First-principles data

Task: estimate the DFT-r2SCAN result for a nearest-neighbor N<sub>O</sub>–H<sub>i</sub> pair in ferroelectric orthorhombic hafnium(IV) oxide (charge +2, at a 3-fold site of O, C1 symmetry, local vibrational mode: the 4th highest of 4, mainly a stretch of O-N) (remark: its lab check passed, but had no case like this; may lie within the host's longitudinal optical band).
Answer: isotope shift of the harmonic wavenumber (¹⁵N in place of ¹⁴N at the defect's N) -12.1 cm-1 and isotope shift of the harmonic wavenumber (¹⁸O in place of ¹⁶O at an O 1.50 Å from the defect's N) -17.3 cm-1

Q: What does DFT-r2SCAN give for a nearest-neighbor Si<sub>Ga</sub>–F<sub>i</sub> pair in wurtzite gallium mononitride (No. 186) (charge 0, Cs symmetry, local vibrational mode: the 8th highest of 10 found about its light atoms, in a phonon gap) (remark: its lab check passed, but had no case like this; further local modes may be missing)?
A: The isotope shift of the harmonic wavenumber (³⁰Si in place of ²⁸Si at the defect's Si) is -4.6 cm-1.

Task: estimate the DFT-r2SCAN result for a nearest-neighbor Ga<sub>As</sub>–H<sub>i</sub> pair in zinc-blende gallium monoarsenide (No. 216) (charge -1, Cs symmetry, local vibrational mode: the highest of 3, an asymmetric Ga-H-Ga stretch) (remark: the cell may be too small; rough, as the stretch pulls hard on its neighbours).
Answer: isotope shift of the harmonic wavenumber (D in place of the defect's H) -550.3 cm-1 and harmonic H/D wavenumber ratio (D in place of the defect's H) 1.409